At the HSE06 level, SrCu3O4 (P4/mmm, no. 123) shows a maximum absolute local magnetic moment on Cu (atomic-sphere integration) of 0.72 Bohr magnetons.
According to HSE06, Co3TeO8 (R-3m) has a maximum absolute local magnetic moment on Co (atomic-sphere integration) of 0.98 Bohr magnetons.
At the HSE06 level, C14H18N2Ni2O14 (P-1, no. 2) shows a maximum absolute local magnetic moment on Ni (atomic-sphere integration) of 1.71 Bohr magnetons.
According to HSE06, Sr2CaSbO6 (C2/m, no. 12) has a maximum absolute local magnetic moment on O (atomic-sphere integration) of 0.26 Bohr magnetons.
According to HSE06, NaNi(SO4)2 (P-3, no. 147) has a maximum absolute local magnetic moment on Ni (atomic-sphere integration) of 1.20 Bohr magnetons.
At the HSE06 level, CdCl2-type nickel dichloride shows a maximum absolute local magnetic moment on Ni (atomic-sphere integration) of 1.68 Bohr magnetons and a maximum absolute local magnetic moment on Cl (atomic-sphere integration) of 0.14 Bohr magnetons. Measurements on it find an ordered moment of 2.11 μB (CdCl2 type, for Ni).
At the HSE06 level, CuSbAsO6 (C2/c, no. 15) shows a maximum absolute local magnetic moment on Cu (atomic-sphere integration) of 0.80 Bohr magnetons.
According to HSE06, Sr4Ca4Mn5Fe3O24 (P1, no. 1) has a maximum absolute local magnetic moment on Fe (atomic-sphere integration) of 3.54 Bohr magnetons and a maximum absolute local magnetic moment on Mn (atomic-sphere integration) of 2.74 Bohr magnetons.
At the HSE06 level, CsNiCoCl6 (P312) shows a maximum absolute local magnetic moment on Ni (atomic-sphere integration) of 1.69 Bohr magnetons.
According to HSE06, K4Ag3F10 (I4/mmm, no. 139) has a maximum absolute local magnetic moment on Ag (atomic-sphere integration) of 0.62 Bohr magnetons and a maximum absolute local magnetic moment on F (atomic-sphere integration) of 0.12 Bohr magnetons.
According to HSE06, Li2BaCoO4 (I-42m, no. 121) has a maximum absolute local magnetic moment on Co (atomic-sphere integration) of 3.10 Bohr magnetons and a maximum absolute local magnetic moment on O (atomic-sphere integration) of 0.36 Bohr magnetons.
At the HSE06 level, ZnCrO(AsO4) (Pnma, no. 62) shows a maximum absolute local magnetic moment on Cr (atomic-sphere integration) of 2.45 Bohr magnetons.
At the HSE06 level, C4H12ORe (C2/c, no. 15) shows a maximum absolute local magnetic moment on Re (atomic-sphere integration) of 0.38 Bohr magnetons.
At the HSE06 level, Fe3(SO4)2(OH)5·2H2O (P1, no. 1) shows a maximum absolute local magnetic moment on Fe (atomic-sphere integration) of 4.07 Bohr magnetons.
At the HSE06 level, Mg3FeAl8Si10O36 (C2, no. 5) shows a maximum absolute local magnetic moment on Fe (atomic-sphere integration) of 3.52 Bohr magnetons.
At the HSE06 level, CdCo2Br6 (C2/m) shows a maximum absolute local magnetic moment on Co (atomic-sphere integration) of 2.61 Bohr magnetons.